Calculated properties

amorphous InGaZnO4 (cooled at 270 K/ps), O atom (neighbours Zn at 1.92 Å (which has 5 O), Zn at 1.97 Å (4 O), In at 2.02 Å (5 O); 3.97 Å from the defect) at an O vacancy holding one H (charge -1; as H on metal; the missing O was bonded to 1 In, 1 Ga and 1 Zn; nearest metals Zn at 1.5 Å, Ga at 2.0 Å, In at 2.8 Å, In at 3.2 Å and Ga at 3.3 Å) / LAK on r2SCAN geometries (remark: such values missed their lab check; a learned potential made the glass; it may ionize in a larger cell; metals trap two of the electrons, and in HSE06 such forms are almost never as stable as charge +1; the sign means little, as η is near 1) / C_Q (e²qQ/h) of ¹⁷O -2.30 MHz / quadrupolar asymmetry parameter ηQ 0.90